Simulation summary

VIr$_2$Rh in P4/mmm, tetragonal, +2% biaxial strain in the (110) plane; r2SCAN meta-GGA; lattice constant a 3.828 Å; lattice constant c 3.850 Å; density 15.85 g/cm³; mean distance to the nearest neighbour 2.667 Å; shortest distance from V to its first shell of neighbours 2.667 Å; longest distance from V to its first shell of neighbours 2.747 Å